Computed values

Calculations on tetragonal Pd$_5$FeSb [P4/mmm] with DFT (PBEsol) yield a formation energy of -0.23 eV/atom. With PET-OMat-S (machine-learned potential), we obtain for tetragonal Ga$_2$Co$_2$Ir$_2$FeHf [P$\bar{4}$m2] (remark: doubtful: it relaxed to a cell whose proportions differ from the given one's by over 8%) an elastic constant C44 of 98.27 GPa, a Poisson's ratio (Hill average) of 0.387, a longitudinal speed of sound in a polycrystal of 4.492 km/s, a transverse speed of sound in a polycrystal of 1.926 km/s and an elastic Debye temperature of 269.1 K. With PET-OMat-S (machine-learned potential), we obtain for hexagonal Pd$_2$ZrSb [P6$_3$/mmc] (keeping the ZrNi$_2$Sb lattice) a shear modulus (Hill average) of 64.28 GPa, a Young's modulus (Hill average) of 179.9 GPa, an elastic constant C11 of 405.9 GPa, an elastic constant C12 of 331.9 GPa, an elastic constant C13 of 217.8 GPa and an elastic constant C33 of 372.2 GPa. With r2SCAN meta-GGA, we obtain for monoclinic Au$_6$NiCoMn [Cm] a formation energy of -0.02 eV/atom. With PET-OMat-S (machine-learned potential), we obtain for tetragonal GaCa$_2$BaO$_4$F [I4/mcm] ((001)-plane biaxial strain: -3%) an energy relative to the unstrained cell of 16.64 meV/atom and a mean in-plane stress, positive in tension of -6.624 GPa. With r2SCAN+D3(BJ)-ATM, we obtain for monoclinic C12H8AuN5O3 [C2] a formation energy of 0.00 eV/atom. Calculations on W6Fe7 [R-3m] with DFT-LDA (remark: doubtful: it includes the strain energy of another functional's geometry) yield a formation energy of -0.14 eV/atom. Calculations on tetragonal B$_2$SbAs [P$\bar{4}$m2] with HSE06 hybrid DFT yield a density of 5.783 g/cm³, a mean distance to the nearest neighbour of 2.156 Å, a lattice constant a of 3.536 Å, a lattice constant c of 15.04 Å and a mean distance from the Sb site to its 4 nearest neighbours of 2.222 Å. With PET-OMAD-S (machine-learned potential), we obtain for tetragonal AlScMgTe$_4$ [I$\bar{4}$] a lowest optical phonon at the zone centre (negative if imaginary) of 49.91 cm⁻¹. Calculations on tetragonal ZrBa$_2$S$_2$Te$_2$ [I4/mmm] with LAK yield a hole mass (harmonic mean over directions) of 0.345 m_e. With HSE12s, we obtain for tetragonal GaFeO$_4$ [I4$_1$md] ((001)-plane biaxial strain: +1.6%) a computed band gap of 0.00 eV. Calculations on monoclinic Ga$_4$In$_3$N$_6$As [Cm] with PET-OMat-S (machine-learned potential) yield a bulk modulus of 119 GPa.